First-principles data

compound; symmetry; system; theory; remark; residual resistivity [μΩ cm]; residual resistivity per defect concentration [μΩ cm per % of sites]
intermetallic Al3Zr; I4/mmm; randomly distributed O interstitials, D0_23 structure, 5.8 defects per 100 lattice sites, static lattice, orientationally averaged; PBEsol + Kubo-Greenwood; not checked against measurements; 140; 24
IrAl; Pm-3m; randomly placed Ir atoms on Al sites, 11.8 per 100 lattice sites, or 24% of the Al sites, atoms at rest, averaged over directions; r²SCAN + Kubo-Greenwood on PBEsol geometries; "not checked against measurements; spin-orbit coupling, which is left out, would probably raise it; a cell changed shape, which a film might not allow"; 200; 17
intermetallic Al2Ca; Fd-3m; randomly located aluminum vacancy defects (V_Al), concentration 9% on the aluminum sublattice, 5.9 per 100 sites overall, frozen ions, orientationally averaged; LDA + Kubo-Greenwood on PBEsol geometries; not checked against measurements; 56.1; 9.5
titanium silicide TiSi2; Fddd; random substitution of titanium by silicon, concentration 19% on the titanium sublattice, 6.2 per 100 sites overall, frozen ions, orientationally averaged; PBEsol + Kubo-Greenwood; "not checked against measurements; many defects may have changed form on relaxing"; 102; 16